DFT results

Crystal & Symmetry & Method & Remark & Magnetic moment [μB/atom] \\
\hline
cubic Cs$_{2}$InCrCl$_{6}$ & Fm$\bar{3}$m & r2SCAN+U+rVV10 & - & 0.00 \\
triclinic MgSeO$_{3}$·H$_{2}$O & P1 & r2SCAN+U & - & 0.00 \\
monoclinic Mn$_{6}$FeAlSi$_{2}$ & P2$_{1}$ & DFT-r2SCAN & the magnetic order is undecided & 0.38 \\
orthorhombic CsThCl$_{5}$ & Pnma & r2SCAN+rVV10 & - & 0.00 \\